formula & case & functional & remark & result \\
\hline
non-crystalline InGaZnO$_4$ formed by cooling at 3 kelvin per picosecond & O atom (bonded to 1 In, 1 Ga and 2 Zn; to 1 Ga and 2 Zn without the defect; 3.85 Å from the defect) at an O vacancy (charge +2; the missing O was bonded to 3 Ga; nearest metals Ga at 1.7 Å, Ga at 2.1 Å, Ga at 2.7 Å, Ga at 2.7 Å and In at 3.3 Å) & LAK on r²SCAN geometries & such values missed their lab check; a learned potential made the glass; includes a lasting rearrangement of the glass & C_Q (e²qQ/h) of ¹⁷O 2.54 MHz \\
α-cristobalite SiO$_2$(101) with 4.9 Q³ silanols/nm² & W atom (in F4H2NW; bonded to 4 F and N, and to O of the surface) of the adsorbed product of the step O-WF5* + NH3 → O-WF4(NH2)* + HF (earlier: WF6 binds at O-H and loses F as HF), coverage 0.61 per nm² & r²SCAN+rVV10 & the product may have lower forms & minimum W–F bond length 1.85 Å; largest bond length d(W–F) 1.93 Å; bond length d(W-N) 1.92 Å; distance from adsorbate W to the bonded surface O atom 1.83 Å; height along the surface normal, measured from the adsorbate-free slab's topmost heavy atom 1.8 Å \\